a freestanding (100)-oriented monoclinic Hf₀.₅Zr₀.₅O₂ (P21/c) thin film with a thickness of 6 cation layers (Hf/Zr in alternate layers, double-sided adsorption, 1 NH₃ per side, cell area 27 Å²) was studied in r2SCAN+rVV10 (remark: not checked against measurements), where its mean NH₃–cation bond distance for surface NH₃ with 1 cation neighbour equals 2.32 Å, its average net charge from Bader analysis of surface NH₃ coordinated to 1 metal center equals 0.08 e, its mean bond length of surface oxygen with 2 cation neighbours equals 1.99 Å, its mean Bader charge of 2-coordinate oxygen at the surface equals -1.25 e, its mean bond length of surface oxygen with 4 cation neighbours equals 2.23 Å and its mean Bader charge of 4-coordinate oxygen at the surface equals -1.38 e.